Calculated properties

With CHGNet 0.3.0+D3(BJ) (machine-learned potential), we obtain for ordered Mg0.5Cd0.5S (space group P3m1) (ε = -3% along [1-100], all other strain components zero) (remark: without LO-TO splitting) a highest optical phonon frequency at Γ of 300 cm^-1.

Calculations on Al3Cu2 (space group I4/mmm) (at 4 GPa) with DFT (PBEsol) (remark: without LO-TO splitting) yield a highest optical phonon frequency at Γ of 316 cm^-1.

Calculations on ordered Sn1.5Si1.5Pb (space group Amm2) (under an applied pressure of 1 GPa) with DFT-LDA (remark: without LO-TO splitting) yield a highest optical phonon frequency at Γ of 408 cm^-1.

Calculations on Ge3PtSr (space group I4mm) (+2.4% uniaxial strain parallel to [001]) with HSE06 hybrid DFT (remark: without LO-TO splitting) yield a highest optical phonon frequency at Γ of 217 cm^-1.

Calculations on Hg2MgSeTe3Zn (space group Pmm2) with DFT (PBEsol) (remark: without LO-TO splitting) yield a highest optical phonon frequency at Γ of 255 cm^-1.

Calculations on MgPb3S6Sn2 (space group P3m1) (in the unit cell of MgPb3Sn2Se6) with PET-OMAD-S (machine-learned potential) (remark: without LO-TO splitting) yield a highest optical phonon frequency at Γ of 272 cm^-1.

With DFT (PBEsol), we obtain for MgRuGa (space group Pmmm) (+2.4% biaxial strain in the (100) plane, other dimensions held) (remark: without LO-TO splitting) a highest optical phonon frequency at Γ of 287 cm^-1.

Calculations on Cu7Si (space group Fm-3m) (ε = +1% along [110], all other strain components zero) with PET-OMAD-S (machine-learned potential) (remark: without LO-TO splitting) yield a highest optical phonon frequency at Γ of 274 cm^-1.

With MEAM (force field), we obtain for CoPt3 (space group Pm-3m) (under biaxial strain of -1.5% in the (001) plane) (remark: without LO-TO splitting) a highest optical phonon frequency at Γ of 216 cm^-1.

Calculations on Cl4CsTlZn (space group I4mm) with HSE06 hybrid DFT (remark: without LO-TO splitting) yield a highest optical phonon frequency at Γ of 248 cm^-1.

Calculations on Cl2Mg2S (space group P-3m1) with HSE06+D3(BJ) (remark: without LO-TO splitting) yield a highest optical phonon frequency at Γ of 401 cm^-1.

Calculations on CGePb2 (space group P63mc) with HSE06 hybrid DFT (remark: without LO-TO splitting) yield a highest optical phonon frequency at Γ of 480 cm^-1.